Calculated properties

In3Cu5O4 [Cm, no. 8]
functional: SevenNet-0 (machine-learned potential)
remark: without LO-TO splitting
top zone-centre optical mode: 660 1/cm

SnGe3 [P-3m1, no. 164], (0001) biaxial strain, ε = +0.8%
functional: PET-OMat-S (machine-learned potential)
remark: without LO-TO splitting
top zone-centre optical mode: 259 1/cm